DFT results

compound, system, functional, remark, Bader charge of the reacting Pt atom at the transition state [e], Bader charge of the reacting C atom at the transition state [e], Bader charge of the reacting H atom at the transition state [e]
clean (111) facet of Pt, "reaction Si(nPr)(OMe)3 → C6H15O3Si* + H* (by C-H scission; Si(nPr)(OMe)3 = trimethoxy(propyl)silane), in-plane cell area 1.07 nm²", r²SCAN+rVV10, its electronic state is in doubt, 0.01, -0.87, 0.10